Simulation summary

B2 TiRu [Pm-3m], +6.75% shear strain between [001] and [110]
functional: optB86b-vdW
density of states within about 0.2 eV of the Fermi level: 0.264 states/eV per atom
mean Fermi velocity: 7.088 10⁵ m/s
energy relative to the unstrained cell: 18.11 meV/atom
shear stress: 6.087 GPa